Compound; Symmetry; Theory; B0 [GPa]
CaIr2O6; Pnma; DFT-r2SCAN; 158
zirconium palladium germanide Zr2PdGe2; C2/m; DFT-r2SCAN; 149
intermetallic MgPd2Ag; P4/mmm; DFT-r2SCAN; 125
intermetallic LaAgGa2Al4; P4/mmm; DFT-r2SCAN; 82
intermetallic Ti8TaNb6; R-3; DFT-r2SCAN; 128
platinum gold phosphide Pt5AuP; P4/mmm; DFT-r2SCAN; 231
C18H20N2O4S2; P-1; r2SCAN+rVV10; 16
intermetallic Ti2Ni3CuAl2; P3m1; DFT-r2SCAN; 163
nickel copper antimonide NiCuSb; F-43m; DFT-r2SCAN; 126
intermetallic Zr2PtGa2; P4/mbm; DFT-r2SCAN; 151
intermetallic La6CoIr2Au; R3; DFT-r2SCAN; 33
intermetallic Y3AgAu; Cmcm; DFT-r2SCAN; 68
chromium titanium selenide CrTi4Se8; C2/m; DFT-r2SCAN; 50
lanthanum ruthenium aluminum carbide LaRu2AlC; Cmcm; DFT-r2SCAN; 145
intermetallic ScFeCo; Imma; DFT-r2SCAN; 130
LuScO3; P63/mmc; DFT-r2SCAN; 172
Y4PTe3; Cmmm; r2SCAN+rVV10; 70
intermetallic LaZnSn; P6_3/mmc; DFT-r2SCAN; 64
calcium ruthenium gallium germanide Ca3RuGa3Ge2; P-62m; DFT-r2SCAN; 71
Mo1 S3 Se1 W1; P3m1; r2SCAN+rVV10; 57
Er3 F1 O10 Si3; P2_1/c; DFT-r2SCAN; 139
intermetallic Y2Rh3IrGa4; P-4m2; DFT-r2SCAN; 140
pyrite-type rhodium disulphide; -; DFT-r2SCAN; 134
Mn3IrGe; P213; DFT-r2SCAN; 136
chromium phosphide Cr12P7; P-6; DFT-r2SCAN; 101
intermetallic TaNi4Al5; P4/mmm; DFT-r2SCAN; 176
Mg2Ni3Ga; R-3m; DFT-r2SCAN; 126
Fe2Rh6B; Fm-3m; DFT-r2SCAN; 238
yttrium scandium nickel silicide YScNi2Si4; Amm2; DFT-r2SCAN; 135
calcium palladium silicide CaPd4Si2; P4_2/mnm; DFT-r2SCAN; 142
Np1 O1 S1; P4/nmm; DFT-r2SCAN; 137
cerium rhenium carbide Ce2ReC2; Pnma; DFT-r2SCAN; 108